First-principles data

TiCl3(a) → TiCl2(a) + Cl(a) on Ti5Si3(0001)-Si/Ti / optB88-vdW//rev-vdW-DF2 (remark: this method puts whole depositions too far uphill; the program warned about an electronic state) / reaction energy (each species adsorbed separately) -0.53 eV
Al3Ta (No. 139), D022 structure, shear on the (001) plane in the [010] direction, remaining stresses relaxed to zero / r²SCAN (remark: past the first instability in r2SCAN) / true shear stress (at 24.5% shear strain) 19.1 GPa / true shear stress (at 28% shear strain) 19.7 GPa / true shear stress (at 30% shear strain) 19.8 GPa / true shear stress (at 31.5% shear strain) 19.7 GPa / true shear stress (at 33.2% shear strain) 19.4 GPa